Simulation summary

D019 Fe3Ge [P63/mmc] / DFT (r2SCAN) / bulk modulus: 141 GPa
Cu2ZrTeS2 [C2/m, monoclinic] / DFT (r2SCAN) / bulk modulus: 43 GPa
HfTiMoPd [P4mm, tetragonal] / DFT (r2SCAN) / bulk modulus: 167 GPa
La3Ti2O7 [Fmmm, orthorhombic] / r²SCAN+U / bulk modulus: 167 GPa
Zr8Ir [I4/mmm, tetragonal] / DFT (r2SCAN) / bulk modulus: 104 GPa
La3PdPt2In3 [P-62m, hexagonal] / DFT (r2SCAN) / bulk modulus: 89 GPa
SrNi2Sn [R-3m, rhombohedral] / DFT (r2SCAN) / bulk modulus: 69 GPa
HfZrFeRu [F-43m, cubic] / DFT (r2SCAN) / bulk modulus: 171 GPa
YNiIr2Si2 [Imma, orthorhombic] / DFT (r2SCAN) / bulk modulus: 200 GPa
Ti5VFe4 [P4/mmm, tetragonal] / DFT (r2SCAN) / bulk modulus: 177 GPa
CrSn2 [Fddd, orthorhombic] / DFT (r2SCAN) / bulk modulus: 56 GPa
U4CoGa12 [Im-3m, cubic] / DFT (r2SCAN) / bulk modulus: 98 GPa
Hf2TiPt4Sb4 [I-42m, tetragonal] / DFT (r2SCAN) / bulk modulus: 129 GPa
Ti5Co4Rh [P4/mmm, tetragonal] / DFT (r2SCAN) / bulk modulus: 169 GPa
La5Pb3Sb [P63/mcm, hexagonal] / DFT (r2SCAN) / bulk modulus: 42 GPa
Cu2CdSiSeS3 [Cm, monoclinic] / DFT (r2SCAN) / bulk modulus: 78 GPa
MnFe2 [C2/m, monoclinic] / DFT (r2SCAN) / bulk modulus: 111 GPa
BaSrSn3 [Cmcm] / DFT (r2SCAN) / bulk modulus: 34 GPa
Ag2InGaTe2Se2 [C2] / r²SCAN+rVV10 / bulk modulus: 50 GPa
BaMnO(BO3) [Pnma, orthorhombic] / r²SCAN+U / bulk modulus: 93 GPa
Ba2CrS4 [Pnma] / r²SCAN+rVV10 / bulk modulus: 42 GPa
C36 TiCr2 [P63/mmc, hexagonal] / DFT (r2SCAN) / bulk modulus: 212 GPa; vs experiment: TiCr2 (C14, P63/mmc): bulk modulus = 159 GPa
Co2Sn3 [C2/c] / DFT (r2SCAN) / bulk modulus: 91 GPa
BaGeWO6 [P-31c, trigonal] / DFT (r2SCAN) / bulk modulus: 104 GPa
ScAg2 [I4/mmm, tetragonal] / DFT (r2SCAN) / bulk modulus: 99 GPa
Pd3Pt3Ag2 [C2/m, monoclinic] / DFT (r2SCAN) / bulk modulus: 186 GPa
CaLa2Y [R-3m, rhombohedral] / DFT (r2SCAN) / bulk modulus: 24 GPa
Na(H3PO4)(H2PO4) [P21/c, monoclinic] / DFT (r2SCAN) / bulk modulus: 30 GPa
BaGa2AlSi [Imm2, orthorhombic] / DFT (r2SCAN) / bulk modulus: 59 GPa
La3TlC [Pm-3m, cubic] / DFT (r2SCAN) / bulk modulus: 59 GPa
LaMgPt [P-62m, hexagonal] / DFT (r2SCAN) / bulk modulus: 76 GPa
Sr2AgZn [Amm2, orthorhombic] / DFT (r2SCAN) / bulk modulus: 28 GPa